DFT results

compound & system & theory & remark & result \\
\hline
gas-phase reaction Bi(iPr)3 → BiH(iPr)2 + propene & - & ωB97M-V & - & absolute wavenumber of the transition state's imaginary normal mode 1047 cm⁻¹; C-H distance of the breaking bond at the TS 1.364 angstrom; Bi-C distance of the breaking bond at the TS 2.932 angstrom; d(Bi-H) of the forming bond in the transition state 2.043 angstrom \\
the reaction Rh(acac)2* → Rh(acac)* + acac* on Al/Rh-terminated RhAl(110) & acac: acetylacetonate & rev-vdW-DF2 & the barrier may be too low, as DFT didn't follow the whole path; the barrier may be far too high, as the path may not begin at the reactant's lowest pose & TS imaginary mode frequency with a frozen slab (absolute value) 97 cm⁻¹; zero-point energy correction to the forward activation energy 0.00 eV \\